DFT results

| Formula | System | Theory | Remark | Vacancy formation energy (relative to O2 at 0 K, uncorrected) [eV] |
|---|---|---|---|---|
| polar o-phase (Pca21) Hf$_{0.5}$Zr$_{0.5}$O$_2$ (111) layer between two grounded Pt (111) contacts | 6 cation planes thick, ordered alloy, fcc Pt strained to fit the film, abrupt single-domain model, polarization counted from cubic fluorite, polarized from bottom to top, with one O vacancy just above cation plane 1 from the bottom (by its place in the cubic fluorite), on a site that is fourfold in the bulk, one per 45 Å², neutral cell | PBEsol on r2SCAN+rVV10 geometries | not checked against measurements; an electrode reconstructed | 3.40 |
| shorted FeCAP made of (111)-oriented Pca21 Hf$_{0.5}$Zr$_{0.5}$O$_2$ and Ru(0001) electrodes | 6 cation planes thick, ordered alloy, hcp Ru strained to fit the film, abrupt single-domain model, polarization counted from cubic fluorite, polarized from bottom to top, with one O vacancy just above cation plane 1 from the bottom (by its place in the cubic fluorite), on a site that is fourfold in the bulk, one per 45 Å², neutral cell | PBEsol with a finer k-mesh on r2SCAN+rVV10 geometries | not checked against measurements | 4.53 |
| a shorted capacitor of polar (Pca21) Hf0.5Zr0.5O2 (001) between Ir(110) electrodes | 8 cation planes thick, ordered alloy, fcc Ir strained to fit the film, abrupt single-domain model, polarization counted from cubic fluorite, polarized from bottom to top, with one O vacancy in the outermost layer at the top interface, one per 79 Å², neutral cell | PBEsol on r2SCAN+rVV10 geometries | not checked against measurements; includes a change in the film far from the defect | 3.44 |
| MFM capacitor at V = 0 (film: Pca21 Hf$_{0.5}$Zr$_{0.5}$O$_2$ (001), both electrodes: TiN (111) with Ti termination) | 8 cation planes thick, ordered alloy, rock-salt TiN strained to fit the film, abrupt single-domain model, polarization counted from cubic fluorite, polarized from bottom to top, with one O vacancy between cation planes 6 and 7 from the bottom, on a site that is fourfold in the bulk, one per 79 Å², neutral cell | spin-polarized r2SCAN+rVV10 on geometries relaxed without spin | not checked against measurements; the film became distorted at an interface | 6.16 |